Q: What does r2SCAN+rVV10 give for the neutral Si_i defect in magnesium ruthenium silicide (MgRuSi4) [Fmmm, no. 69] (24-atom cell) (remark: doubtful: the cell, or its vacuum, may be too small for this result)?
A: The density of states within about 0.4 eV of the Fermi energy is 0.203 states/eV per atom.

Task: estimate the LDA result for the neutral V_Ge defect (site 8 of 8) in Ge8SiSn7 [Cm, no. 8] (48-atom cell, from the pure elements) (remark: doubtful: it includes the strain energy of another functional's geometry).
Answer: ΔE_f 1.0 eV

Task: estimate the vdW-DF-cx result for the Pb_Al defect (site 3 of 3) in Au-Al compound Au8Al3 [R-3c, no. 167] (1 in 12).
Answer: density of states within about 0.4 eV of the Fermi energy 0.215 states/eV per atom

Q: What does vdW-DF3-opt2 give for a (100) thin film of Pd-Cu-Ga compound PdCuGa (about 8 Å thick)?
A: The WF is 4.8 eV.

Q: What does LDA give for FI2KSn [P2_1/m, no. 11]?
A: The calculated widest band gap in the vicinity of the Fermi level is 2.530 eV and the calculated energy of the lowest unoccupied state relative to the highest occupied state is 2.530 eV.

Task: estimate the WC result for a (110) thin film of Sc-Zn-Ga compound Sc2ZnGa (about 9 Å thick, with Au for the outermost Ga).
Answer: calculated VBM–CBM gap 0.0 eV

Task: estimate the HISS result for a (101) slab of Nb-Pt compound Nb2Pt [I4/mcm, no. 140] (6.0 Å film).
Answer: density of states within about 0.2 eV of the Fermi energy 0.791 states/eV per atom

Q: What does TASK give for a sheet of PbMn2Br6 [C2/m] (2 layers)?
A: The maximum local spin moment is 4.629 μ_B.

Task: estimate the PBEsol result for a (10-10) thin film of Sr-Al compound SrAl (about 12 Å thick, with Ga for the outermost Al).
Answer: WF 2.8 eV

Q: What does HSE06 give for the Sc_Pt defect in L12 Pt3V (1 in 24)?
A: The ΔE_sub is -1.6 eV.

Q: What does PBEsol give for a (100) thin film of Sc-Zn-Sn compound Sc2Zn2Sn (about 10 Å thick (on the ordered crystal's own axes))?
A: The density of states within about 0.2 eV of the Fermi energy is 0.727 states/eV per atom.

Q: What does HSE06 give for the Sn_Zn defect (next to 4 Mg and 8 Pt) in Mg-Pt-Zn compound MgPt4Zn3 [I4/mmm, no. 139] (1 in 15) (remark: doubtful)?
A: The density of states within about 0.4 eV of the Fermi energy is 0.196 states/eV per atom.